First-principles data

Sc₂RhSn₆ in Cmmm by ab initio molecular dynamics (r2SCAN, at a learned potential's melting point) → volume of the solid at the calculated melting point from ab initio molecular dynamics 23.79 Å^3/atom
La₃Pd₄Ge₄ in Immm by ab initio molecular dynamics (r2SCAN, at a learned potential's melting point) → volume of the solid at the calculated melting point from ab initio molecular dynamics 22.40 Å^3/atom